Crystal  System  Functional  Remark  Length of the new Zn-Cl bond in the product [Å]
fluorinated wurtzite ZnO(0001), with 5.6 bridging F per nm²  etch step *ZnF + HCl(g) → *ZnF-Cl + H (on 1 F) (HCl splitting its H-Cl bond), at a site with one O that starts bonded to Zn at 1.94, Zn at 2.01, Zn at 2.04 and Zn at 2.05 Å, 1.08 nm² cell  r²SCAN+rVV10  the polar slab has an unscreened field  2.54